First-principles data

Calculations on the initial uptake of bis(cyclopentadienyl)ruthenium after the inhibitor (dimethylamino)trimethylsilane (100 Pa; a layer with a one-molecule gap in each cell wherever it stays, which leaves SiOCH with none) on bare Cu(111) versus methylated amorphous SiO₂ (a model of SiOCH), with 2.8 Si-CH₃ and 1.4 OH per nm² (gas-phase precursor at a pressure of 10 Pa) with transition-state theory on rev-vdW-DF2//r2SCAN+rVV10 (no better than guessing on published processes) (remark: this method missed its lab check on sticking probabilities; first steps on ideal surfaces, not a film's selectivity; one patch of a glass that a learned potential made; the slab may have a lower form; this approach missed its lab check on selectivity; uptake on Cu(111) may be too high; uptake on SiOCH may be too low) yield a base-10 logarithm of the uptake rate on Cu(111) relative to SiOCH at 150 °C of 14.1, a base-10 logarithm of the uptake rate on Cu(111) relative to SiOCH at 250 °C of 10.6 and a base-10 logarithm of the uptake rate on Cu(111) relative to SiOCH at 350 °C of 8.5.